Calculated properties

hybrid DFT (HSE06) gives the point defect Oᵢ in O1 Zn1 (charge +1, spin 1/2, about C1 symmetry, nucleus: Zn with 4 O at 1.91 to 2.07 Å, 2.07 Å from the atom with the most spin) (remark: the isotropic part lacks core polarization) a ⁶⁷Zn A-tensor principal value closest to zero of -4.33 MHz, a zinc-67 hyperfine interaction along the principal axis of intermediate coupling strength of -10.5 MHz and a principal component of A(⁶⁷Zn) with the largest absolute value of -11.7 MHz.